DFT-r2SCAN run on Co5Fe4 (space group I4/mmm, #139) finished: largest atomic moment = 3.08 μB, magnetisation = 2.38 T, size of the spin polarisation at Fermi level = 19 %, lead of parallel spins over the best other order = 71 meV per magnetic atom
DFT-r2SCAN run on (010)-oriented SnCdAg2Se3S surface (space group Cm, #8) finished: surface energy = 0.40 J/m2
DFT-r2SCAN run on TiSc5N6 (space group C2/m, #12) finished: net magnetic moment = 0.00 μB/atom
DFT-r2SCAN run on YPd6Hg5 (space group Cmmm) finished: shear modulus = 33 GPa, Young's modulus = 92 GPa